Computed values

Formula; Space group; Case; Functional; Remark; net magnetic moment μ [μ_B/atom]
VSnS3Se; P2_1/m; two-dimensional structure, 1 layer; PBE; -; 0.15
(100)-oriented MnGaSn surface; P4/nmm; 10.1 Å film; LDA; -; 0.76
(11-20)-oriented NiAs-type CrSb surface; -; 6.0 Å film; PBE; -; 1.52
Fe2Ni; P-3m1; (10-11) surface, 5.9 Å film; PBE; -; 2.07
(11-20)-oriented FeNi surface; P-6m2; 8.8 Å film; PBE; -; 1.73
MnFeCl4; C2/m; two-dimensional structure, 2 layers; LDA; -; 1.50
Na2MnCl4; Pbam; (010) surface, 5.9 Å film; revPBE; -; 0.71
FeNbO4; Cmmm; -; PBEsol; not the ground state; 0.81